Computed values

Ce2N2Se [P-3m1, trigonal] / HSE06 / calculated energy gap 1.96 eV
AgInSeTe [I212121] / MS-PBEl / calculated energy gap 0.20 eV
InGaBP3 [Imm2, orthorhombic], on the lattice of InGaBAs3 / r2SCAN / calculated energy gap 0.67 eV
CsCdTlCl6 [P312, trigonal] / PBEsol / calculated energy gap 2.46 eV
K2SrI4 [C2/m, monoclinic] / HSE06 / calculated energy gap 4.68 eV
Na [Im-3m] / HISS / calculated energy gap 0.00 eV; vs expt.: band gap = 0 eV (bcc, a metal, no gap)
Au2AgSn3In2 [C222, orthorhombic], on the lattice of Au2Ni3AgIn2 / PBEsol / calculated energy gap 0.00 eV
LiNbOsSn [F-43m, cubic] / SCAN / calculated energy gap 0.53 eV